Simulation summary

At the HSE06 ΔSCF on r2SCAN+rVV10 geometries level, a C atom (in C3H9HfO3; bonded to 3 H and O; one of 3 alike) of the adsorbed product of the step O-H* + Hf(OMe)4 → O-Hf(OMe)3* + MeOH on hydroxyl-terminated α-Al2O3(0001) at a bridging OH coverage of 15.3 nm⁻² (adsorbate coverage of 0.73 per nm²) (remark: not checked against measurements; the product may have lower forms) shows a C 1s XPS chemical shift from C bound to 3 H and one O in gas-phase hafnium(IV) methoxide of -1.62 eV.
At the scalar-relativistic r2SCAN level, an isolated pair of neutral Sr and Os atoms (lowest electronic state found, the interaction energy over the bare nuclei's repulsion) (remark: not checked against measurements) shows a Coulomb screening factor for atoms 0.35 Å apart of 0.0823, a Coulomb screening factor for atoms 0.4 Å apart of 0.0647, a Coulomb screening factor for atoms 0.45 Å apart of 0.0512, a Coulomb screening factor for atoms 0.5 Å apart of 0.0403, a Coulomb screening factor for atoms 0.6 Å apart of 0.0255 and a Coulomb screening factor for atoms 0.7 Å apart of 0.0171.
At the RPBE//r2SCAN+rVV10 level, the removal of one surface atom as NH3(g) on β-Si3N4(0001) with 6.0 NH2 and 6.0 NH per nm², after adsorbing 1.3 HF per nm² (1.50 nm² cell) (remark: not checked against measurements; an upper bound) shows an energy of removal at the most favourable site found, using surface ligands where any are needed of 0.14 eV.
At the PW6B95-D3(BJ)//ωB97X-D3(BJ) level, the reactant complex of the gas-phase abstraction NbF5 + H → NbF4 + HF (doublet) (remark: not checked against measurements) shows a ΔH(298 K) relative to separated reactants of -0.4 kJ/mol.
At the PBE0-D3(BJ) on r2SCAN+rVV10 geometries level, the reaction Si-O + H2O → Si-OH + H-O of one molecule with one Si-O bond in Y2Si2O7 in non-crystalline form (single typical site, bond length 1.62 Å, target Si coordination: 4 O, leaving O coordination: 1 Si and 2 Y, angles to the bond at O: 96°, 122°) (remark: the same calculation in r2SCAN+rVV10 missed its lab check on reaction energies; a learned potential made the glass; other bonds change too; the search is unsure in glasses with a metal; the molecule splits at another bond first; the attacked bond doesn't fully break) shows an E(product) − E(empty glass) − E(free molecule) of 0.97 eV.
According to DFT (r2SCAN), an In atom (bonded to 5 O; 3.80 Å from the defect) at an O vacancy holding one H (charge -1; as H on metal; the missing O was bonded to 1 In and 3 Zn; nearest metals Zn at 1.5 Å, Zn at 2.0 Å, Zn at 2.1 Å, In at 2.1 Å and In at 3.5 Å) in indium zinc oxide (amorphous, 1 In per 3 Zn) (remark: not checked against measurements; a learned potential made the glass; it may ionize in a larger cell; metals trap two of the electrons, and in HSE06 such forms are almost never as stable as charge +1; without the cell's charged background, about 0.2 eV higher per unit of positive charge; with the core hole its sign may differ) has an initial-state chemical shift of the In 1s binding energy from its mean in the defect-free film of 0.19 eV and an In 1s binding energy shift without final-state effects, relative to the same atom in the absence of the defect of -0.10 eV.
According to B2GP-PLYP-D3(BJ)//ωB97X-D3(BJ), the gas-phase dissociative ionization e⁻ + RhH2Cl → RhHCl⁺ (rearranged) + H + 2 e⁻ (remark: not checked against measurements; a species has a lower, rearranged form) has a thermodynamic threshold (T = 0 K) of 10.68 eV.
At the HSE06 + Boltzmann transport with a constant mean free path level, Sr2Pt2Cd intermetallic in No. 71 (r²SCAN geometry, a < b < c setting) (remark: the same calculation in r2SCAN missed its lab check) shows a Hall carrier density at 295 K from the absolute value of the average Hall coefficient of 8.20 ×10²² cm⁻³ and a carrier Hall mobility normalised to a mean free path of 1 nm at 295 K of 0.469 cm2/V·s.